DFT results

Within r2SCAN+rVV10, a barium atom occupying a cadmium lattice site (BaCd) in zincblende CdTe is found to have a distance from the Ba atom to its nearest neighbour, Te (charge +1) of 3.25 Å, a displacement of the Ba atom from the lattice site (charge +1) of 1.34 Å, a distance from the Ba atom to its nearest neighbour, Te (charge 0) of 3.21 Å and a displacement of the Ba atom from the lattice site (charge 0) of 1.70 Å.